DFT results

Ni2ZrSb (P63/mmc, #194) was studied in r²SCAN, where its a-axis plasma energy equals 3.6 eV and its plasma energy along the c axis equals 1.8 eV.

Within r²SCAN, La6As2P3Se (C2/m, #12) is found to have a ħω_p of 2.8 eV, a root-mean-square Fermi velocity of 0.64 ×10⁶ m/s, an Allen–Dynes logarithmically averaged phonon energy of 18 meV, an Allen–Dynes root-mean-square phonon frequency ω2 of 21 meV, a product λ⟨ω²⟩ of electron-phonon coupling strength and mean-square phonon energy of 71 meV² and a phonon energy at which the cumulative electron-phonon coupling λ(ω) reaches half its total of 18 meV.

Within r²SCAN, Ti2AlN (R3m) is found to have a ħω_p of 3.9 eV, a root-mean-square Fermi velocity of 0.42 ×10⁶ m/s, a N(EF) for both spins of 0.43 per eV per atom, an EPC constant λ of 0.27, an electron–phonon transport coupling constant λtr of 0.29 and a λtr-weighted median phonon energy of 34 meV.

Within r²SCAN, FeB-type HfSi (Pnma, #62) is found to have a ħω_p of 2.9 eV, a root-mean-square Fermi velocity of 0.56 ×10⁶ m/s, an Allen–Dynes logarithmically averaged phonon energy of 21 meV, an Allen–Dynes root-mean-square phonon frequency ω2 of 28 meV, a product λ⟨ω²⟩ of electron-phonon coupling strength and mean-square phonon energy of 110 meV² and a phonon energy at which the cumulative electron-phonon coupling λ(ω) reaches half its total of 17 meV.

Within r²SCAN, W3Mo (Fm-3m, #225) is found to have a ħω_p of 7.3 eV, a root-mean-square Fermi velocity of 0.89 ×10⁶ m/s, a N(EF) for both spins of 0.41 per eV per atom, an EPC constant λ of 0.29, an electron–phonon transport coupling constant λtr of 0.28 and a λtr-weighted median phonon energy of 21 meV.

Within PBEsol+SOC, CoSbTe (Pmn21, #31) is found to have a ħω_p of 2.3 eV, a root-mean-square Fermi velocity of 0.35 ×10⁶ m/s, a N(EF) for both spins of 0.33 per eV per atom, an EPC constant λ of 0.10, an electron–phonon transport coupling constant λtr of 0.13 and a λtr-weighted median phonon energy of 22 meV.

InSnSb (P3m1, #156) was studied in r²SCAN, where its ħω_p equals 6.0 eV, its root-mean-square Fermi velocity equals 1.08 ×10⁶ m/s, its Allen–Dynes logarithmically averaged phonon energy equals 8.0 meV, its Allen–Dynes root-mean-square phonon frequency ω2 equals 9.8 meV, its product λ⟨ω²⟩ of electron-phonon coupling strength and mean-square phonon energy equals 63 meV² and its phonon energy at which the cumulative electron-phonon coupling λ(ω) reaches half its total equals 8.8 meV.

Within r²SCAN, TaO (Pm-3m) is found to have a ħω_p of 5.4 eV, a root-mean-square Fermi velocity of 0.72 ×10⁶ m/s, an Allen–Dynes logarithmically averaged phonon energy of 20 meV, an Allen–Dynes root-mean-square phonon frequency ω2 of 27 meV, a product λ⟨ω²⟩ of electron-phonon coupling strength and mean-square phonon energy of 370 meV² and a phonon energy at which the cumulative electron-phonon coupling λ(ω) reaches half its total of 17 meV.

Sc4GeTe3 (Cmmm, #65) was studied in r²SCAN, where its a-axis plasma energy equals 3.1 eV, its plasma frequency along the b axis equals 3.0 eV and its plasma energy along the c axis equals 3.5 eV.

Within r²SCAN, NiRhP (P4/nmm, #129) is found to have an a-axis plasma energy of 3.3 eV and a plasma energy along the c axis of 3.1 eV.

Within GGA-PBEsol, MnFeNi6 (P4/mmm, #123) is found to have a majority-spin plasma energy of 4.8 eV, a majority-spin density of states at the Fermi level of 0.21 per eV per atom, an electron-phonon coupling strength in the majority-spin channel of 0.076, an electron–phonon transport coupling constant λtr for majority-spin carriers of 0.073, a plasma frequency of the minority-spin carriers of 2.6 eV and a minority-spin density of states at the Fermi level of 0.53 per eV per atom.

Mg3Pd (P63cm, #185) was studied in r²SCAN, where its ħω_p equals 5.4 eV, its root-mean-square Fermi velocity equals 0.72 ×10⁶ m/s, its N(EF) for both spins equals 0.42 per eV per atom, its EPC constant λ equals 0.35, its electron–phonon transport coupling constant λtr equals 0.34 and its λtr-weighted median phonon energy equals 12 meV.

Ca3PtAl3Ge2 (P-62m, #189) was studied in r²SCAN, where its ħω_p equals 3.3 eV, its root-mean-square Fermi velocity equals 0.54 ×10⁶ m/s, its N(EF) for both spins equals 0.29 per eV per atom, its EPC constant λ equals 0.28, its electron–phonon transport coupling constant λtr equals 0.29 and its λtr-weighted median phonon energy equals 23 meV.

ZrAgSn2 (P4/nmm) was studied in r²SCAN, where its ħω_p equals 4.1 eV, its root-mean-square Fermi velocity equals 0.53 ×10⁶ m/s, its N(EF) for both spins equals 0.48 per eV per atom, its EPC constant λ equals 0.44, its electron–phonon transport coupling constant λtr equals 0.45 and its λtr-weighted median phonon energy equals 16 meV.

U3TiGe5 (P63/mcm, #193) was studied in GGA-PBEsol, where its majority-spin plasma energy equals 1.1 eV, its majority-spin density of states at the Fermi level equals 0.94 per eV per atom, its electron-phonon coupling strength in the majority-spin channel equals 0.20, its electron–phonon transport coupling constant λtr for majority-spin carriers equals 0.20, its plasma frequency of the minority-spin carriers equals 1.3 eV and its minority-spin density of states at the Fermi level equals 0.66 per eV per atom.

B2 HfRu (Pm-3m, #221) was studied in PBEsol+SOC, where its ħω_p equals 4.3 eV, its root-mean-square Fermi velocity equals 0.77 ×10⁶ m/s, its N(EF) for both spins equals 0.20 per eV per atom, its EPC constant λ equals 0.12, its electron–phonon transport coupling constant λtr equals 0.12 and its λtr-weighted median phonon energy equals 21 meV.